Computed values

- HfIr2Zn (Fm-3m): PBE volume 15.8 Å³ per atom